Computed values

Within PBE0-D3(BJ) on r2SCAN+rVV10 geometries, the reaction Si-CH3 + CH3OH → Si-OCH3 + CH4 of one molecule with one Si-CH3 bond in hydrogenated amorphous silicon carbonitride (a-SiCN:H, 39 at.% H, Si36N22C28H54 cell) (one bond of length 1.86 Å, chosen for low product energy, between the attacked Si (bound to 1 H, 2 N and 1 C) and the departing C (bound to 3 H and 1 Si, at 105°, 107° and 120° to the bond)) (remark: barely checked against measurements; the glass is a bond-switching model; probably about 0.2 eV too low, to judge by coupled cluster on molecules) is found to have a transition-state energy (relative to the free gas and the empty glass) of 2.14 eV and an activation barrier (from the molecule's lowest state beside the bond) of 2.54 eV.